First-principles data

formula  case  theory  remark  ΔG(INT4) vs. separated reactants (adduct, 25 °C) [kJ mol⁻¹]  G(fifth intermediate, adduct) − G(separated reactants) at 25 °C [kJ mol⁻¹]  Gibbs free energy of TS6 (Si-O bond cleavage) relative to the separated reactants at 25 °C [kJ mol⁻¹]  ΔGPC relative to isolated reactants (T = 25 °C) [kJ mol⁻¹]
F⁻-assisted hydrolysis of the Si–O bond in SiF3-OSiH3 (SiO2 cluster model) in aqueous solution  3 extra explicit H2O, [etchant] = 1 M, associative pathway  ωB97M-V/C-PCM//B3LYP-D4  this method missed its lab check  -16.7  24.6  21.5  -13.2